First-principles data

DFT (PBEsol) run on tetragonal GaZnPdRh (P4mm) finished: density of states within about 0.2 eV of the Fermi level = 0.326 states/eV per atom, mean Fermi velocity = 5.842 10⁵ m/s, shear modulus (Hill average) = 53.07 GPa, Young's modulus (Hill average) = 145.5 GPa, elastic constant C11 = 216.7 GPa, elastic constant C12 = 181.4 GPa
r2SCAN meta-GGA run on cubic AlPtHfLi (F-43m), constrained to the LiHfPtIn lattice finished: mean distance to the nearest neighbour = 2.798 Å, mean distance from the Al site to its 8 nearest neighbours = 2.798 Å
DFT (PBEsol) run on Ta3NbGa2B2 (Cm) finished: energy of formation = -0.48 eV per atom
rVV10 run on monoclinic BiSbSTe2 (Cm), under uniaxial strain of +2% in the [010] direction, other dimensions fixed finished: energy relative to the unstrained cell = 2.891 meV/atom, uniaxial stress, positive in tension = 1.421 GPa
r2SCAN meta-GGA run on Ge3Pb5 (R3m) finished: energy of formation = 0.27 eV per atom
HSE06 hybrid DFT run on tetragonal CuBa4LiC2O10 (I-42m), -0.75% uniaxial deformation along [100] (remark: without LO-TO splitting) finished: top optical phonon = 1503 cm⁻¹
DFT (PBEsol) run on rhombohedral ZrSnCl6 (R-3) finished: energy of formation = -1.56 eV per atom
DFT (PBEsol) run on CsRbAl2S4 (C2) finished: static permittivity = 8.7